First-principles data

RPBE//rev-vdW-DF2 predicts that the reaction SiHN(C(CH3)(NCH3))(CH3)* → SiN(C(CH3)(NCH3))(CH3)* + H* on Ni/Si-terminated NiSi(010) (axes b < a < c) (remark: not checked against measurements) has a surface reaction energy ΔE, each adsorbate in its own cell of -0.75 eV.

r²SCAN+rVV10 predicts that a free-standing (0001) film of 7 cation layers cut from wurtzite (P63mc) ZnO (2×2 cell, with 2 × (OH⁻ added on the positive face and H⁺ added on the negative face), doped with 1 In for Zn and 1 N for O per 36 Å² cell, dopants in the middle layers) (remark: not checked against measurements) has a mean effective coordination number (ECoN) of In of 3.9, a mean In bond distance of 2.063 Å, a mean net atomic charge of In from Bader analysis of 1.70 e, a mean number of cations bound to N of 4, a mean N bond distance of 1.940 Å and a mean net atomic charge of N from Bader analysis of -1.48 e.

ωB97M-V//ωB97X-D3(BJ) gives gaseous TiCl4(py) (name: tetrachloro(pyridine)titanium) (remark: not checked against measurements) a vertical ionization potential of 10.30 eV, an adiabatic ionisation energy of 9.38 eV and a vertical first electron affinity of 2.26 eV.

rev-vdW-DF2 predicts that Zn_Ti in TiSi2(131) (C54 phase, Si/Ti termination, site depth 4.6 Å) (unit cell with a < b < c) has a Zn height above the topmost atoms of the clean surface of -4.56 Å, a Δr(Zn) relative to the lattice site of 0.05 Å, a shortest Zn–Si distance of 2.60 Å, a Bader net atomic charge Q(Zn) of 0.17 e and a largest atomic displacement in the host lattice of 0.23 Å.

r²SCAN+rVV10 gives the reaction AlMe3 → AlMe2* + Me* (dissociative adsorption) on bare Pd(111) (1.05 nm² cell) (remark: r2SCAN+rVV10's magnetism here may be an artefact) a change in activation energy on including ZPE, with the adsorbed state as the initial state of -0.01 eV, a zero-point energy correction to the transition-state energy relative to the separated reactants of 0.04 eV, a ΔE_ZPE of adsorption, prior to reaction of 0.04 eV and a zero-point energy correction to the reaction energy from the separated reactants to the product of 0.05 eV.

r2SCAN predicts that an O atom (bonded to 1 In and 2 Zn; 2.89 Å from the defect) at interstitial H (charge +1; as a hydroxyl; nearest metals Zn at 2.3 Å, Zn at 2.4 Å, Zn at 2.8 Å, Zn at 2.9 Å and In at 2.9 Å) in In-Ga-Zn oxide (amorphous, 1:3:6 metal atomic ratio) (remark: such values missed their lab check; a learned potential made the glass) has a ¹⁷O quadrupolar coupling constant C_Q of 5.24 MHz and an EFG asymmetry parameter η of 0.57.

RPBE//rev-vdW-DF2 predicts that the reaction O2* → 2 O* on Rh(211) precovered with 7.5 O per nm² (1.07 nm² cell) (remark: the layer rearranges into a higher form than its reference, and a lower one may exist; no saddle, as the path falls straight to the products) has a peak energy of the proposed pathway relative to the adsorbed products at infinite separation of 1.52 eV.

r2SCAN predicts that interstitial F at the core of the 30° Shockley partial dislocation with P core atoms in AlP in F-43m (Burgers vector 1/6⟨112⟩, line along ⟨110⟩, glide plane (111), core structure: glide set, with its core atoms paired along the line, one defect per 15.5 Å of line) has a distance between fluorine and its closest atom in the bulk, charge -1 of 2.00 Å and a Löwdin atomic charge on F in the bulk (q = -1) of -0.49 e.

binary-encounter-Bethe (BEB) theory on G0W0 levels//ωB97X-D3(BJ) gives gaseous GaMe(AsH3) (name: (arsine)(methyl)gallium) (remark: not checked against measurements) a total electron impact ionisation cross-section at 8 eV of 0.152 Å², a total electron impact ionisation cross-section at 10 eV of 0.758 Å², a total electron impact ionisation cross-section at 12 eV of 1.58 Å², a total electron impact ionisation cross-section at 15 eV of 3.35 Å², a total electron impact ionisation cross-section at 20 eV of 6.43 Å² and a total electron impact ionisation cross-section at 30 eV of 10.2 Å².

RPBE//rev-vdW-DF2 gives H2O(ads) → OH(ads) + H(ads) on Ru(0001) with 1.3 nm⁻² of preadsorbed 2,4-dimethylpentadienyl (1.59 nm² cell, dmpd: 2,4-dimethylpentadienyl) (remark: the clean surface's cell may differ in width) a ΔE_a,app (covered − clean), with gas-phase reference states of -0.05 eV.

r2SCAN predicts that Zr on Ti's site in Ti2N in P42/mnm (rich limits set by the pure elements or spontaneous vacancies, ignoring other compounds) (remark: not checked against measurements) has a Zr impurity formation energy in the Ti-rich limit, referenced to bulk Zr of 0.60 eV and a Zr impurity formation energy in the N-rich limit, referenced to bulk Zr of -1.60 eV.

PBEsol ΔSCF on r²SCAN+rVV10 geometries predicts that a C atom (in C6H17HfN3; bonded to 3 H and N; one of 5 alike) of the adsorbed product of the step O-Hf(NMe2)3* + O → O-Hf(NMe2)2(NMeCH2)* + OH (earlier: Hf(NMe2)4 binds at O-H and loses NMe2 as HNMe2) on hydroxylated monoclinic HfO2(-111) surface (2.3 terminal OH/nm², 2.3 bridging OH/nm²) (at a coverage of 0.76/nm²) (remark: its lab check passed, but had no case like this; the product may have lower forms) has a C 1s binding energy (referenced to the vacuum level of the adsorbate-free surface, calibrated to one measured line) of 290.60 eV.

HSE06 predicts that O interstitial near the interface of noncrystalline SiO2 on noncrystalline InGaZnO4 (model 2) (layer: amorphous SiO2, distance from interface 2: 1.1 Å, bonded atoms: 1 In + 1 O (charge +1), 3 In (charge -2)) (remark: one site in one model; its depth differs with its charge) has a net magnetic moment (spin only) in charge state +1 of 1 μB, a minimum bond length at the O atom (O–O bond), charge state +1 of 1.319 Å, an IAO-based partial atomic charge on O at total charge +1 of -0.19 e and a largest atomic Hirshfeld spin population, on O, charge state +1 of 0.52 μB.

rev-vdW-DF2 predicts that adsorbed BHOC(CF3)(CHC(CF3)(O)) on Ir(100) (remark: this method missed its lab check) has a ΔE_form against gas-phase BH3, H2O, CH4, HF and H2 of 5.62 eV.

r2SCAN gives an O atom (bonded to 2 In and 3 Zn; to 1 In and 3 Zn without the defect; 3.87 Å from the defect) at an O vacancy holding two H (charge +2; as one H on metal and a hydroxyl; the missing O was bonded to 1 In and 2 Ga; nearest metals Ga at 1.9 Å, Ga at 2.2 Å, In at 2.8 Å, In at 3.4 Å and In at 3.5 Å) in In-Ga-Zn oxide (amorphous, 3:1:1 metal atomic ratio) (remark: such values missed their lab check; a learned potential made the glass) a ¹⁷O quadrupolar coupling constant C_Q of 3.03 MHz and an EFG asymmetry parameter η of 0.19.

LDA on r²SCAN+rVV10 geometries predicts that an unsupported 6-cation-layer ZrO2 (-111) slab cleaved from the monoclinic P21/c phase (bare, doped with 1 Ta for Zr and 1 N for O per 44 Å² cell, dopants in the middle layers) (remark: not checked against measurements) has a dissolution energy of monoclinic TaON in the host, releasing monoclinic ZrO2 of 0.554 eV per Ta and an absolute change on doping in the vacuum-level difference between the two faces of 0.10 eV.